Computed values

Calculations on Zr2Ti3Al [P-62c] with r2SCAN meta-GGA yield a nearest neighbours (Ti–Ti) of 2.74 Å, a nearest neighbours (Ti–Al) of 2.85 Å and a nearest neighbours (Zr–Ti) of 3.01 Å. Calculations on Cu2HfS3 [P21/m] with HSE06 hybrid DFT yield a theoretical band gap of 1.49 eV. With r2SCAN meta-GGA, we obtain for MgPd2Te [P4/mmm] a mean Bader charge (Mg) of 1.63 e, a mean Bader charge (Pd) of -0.63 e and a mean Bader charge (Te) of -0.37 e. Calculations on Ca2Zn10Al [Pnnm] with r2SCAN meta-GGA yield a states at the Fermi level per eV per atom of its element (Ca 3d) of 0.46, a states at the Fermi level per eV per atom of its element (Zn 3d) of 0.006 and a states at the Fermi level per eV per atom of its element (Al 3p) of 0.28. Calculations on Bi3NF6 [Pbcm] with r²SCAN shifted to the HSE06 gap yield an onset of direct absorption at 1 per μm of 4.39 eV, a theoretical onset above band gap of 0.42 eV, an onset of direct absorption at 10 per μm of 5.29 eV, a direct absorption at 589 nm of 0.00 per μm and an efficiency of an ideal solar cell 0.5 μm thick by direct absorption of 0.0 %. With r2SCAN meta-GGA, we obtain for W6Mo2Cr [Fmmm] an electrons per atom (filled shells, W 5d) of 4.9, a band centre from the Fermi level (filled shells, W 5d) of -3.17 eV, an electrons per atom (filled shells, Mo 4d) of 5.3, a band centre from the Fermi level (filled shells, Mo 4d) of -3.19 eV, an electrons per atom (filled shells, Cr 3d) of 5.1 and a band centre from the Fermi level (filled shells, Cr 3d) of -2.26 eV. Calculations on Ca2ZnN [Cmcm] with r2SCAN meta-GGA yield a states at the Fermi level per eV per atom of its element (Ca 3d) of 0.22, a states at the Fermi level per eV per atom of its element (Zn 3d) of 0.004 and a states at the Fermi level per eV per atom of its element (N 2p) of 0.12. With HSE06 hybrid DFT, we obtain for Li2CuSiO4 [I-42m] a theoretical band gap of 3.58 eV.